{"compound": "In3AlP3Sb", "space_group": "Cm", "method": "GGA-PBEsol", "lowest optical phonon at the zone centre (negative if imaginary) [cm⁻¹]": 34.53}
{"compound": "AgY3Zn2", "space_group": "P-3m1, No. 164", "method": "GGA-PBEsol", "lowest optical phonon at the zone centre (negative if imaginary) [cm⁻¹]": 60.95, "resistivity from phonons at 300 K (in the basal plane) [μΩ cm]": 55.08, "resistivity from phonons at 300 K (along c) [μΩ cm]": 80.88, "electron-phonon coupling constant λ": 0.504, "electrons' mean free path at 300 K [nm]": 3.019}
{"compound": "KSbSn", "space_group": "R3m, No. 160", "method": "GGA-PBEsol", "lowest optical phonon at the zone centre (negative if imaginary) [cm⁻¹]": 80.71}
{"compound": "Cd3ZnSeTe3", "space_group": "R3m", "method": "GGA-PBEsol", "lowest optical phonon at the zone centre (negative if imaginary) [cm⁻¹]": 24.03, "mean lattice thermal conductivity at 300 K [W/(m K)]": 3.705, "lattice thermal conductivity across the c axis at 300 K [W/(m K)]": 3.993, "mean lattice thermal conductivity at 300 K with a single isotope of each element [W/(m K)]": 3.754}
{"compound": "FeGaMnNi", "space_group": "F-43m, No. 216", "system": "at 5 GPa", "method": "MACE-MPA-0 (machine-learned potential)", "lowest optical phonon at the zone centre (negative if imaginary) [cm⁻¹]": 218.4}
{"compound": "Al3In3NP5", "space_group": "P3m1, No. 156", "method": "GFN1-xTB (tight binding)", "lowest optical phonon at the zone centre (negative if imaginary) [cm⁻¹]": 29.81}
{"compound": "AlCrF6", "space_group": "R-3, No. 148", "method": "GGA-PBEsol", "lowest optical phonon at the zone centre (negative if imaginary) [cm⁻¹]": 122.4}
{"compound": "CrCuTe4", "space_group": "P2/m, No. 10", "system": "under biaxial strain of -3% in the (100) plane", "method": "GGA-PBEsol", "lowest optical phonon at the zone centre (negative if imaginary) [cm⁻¹]": 54.78}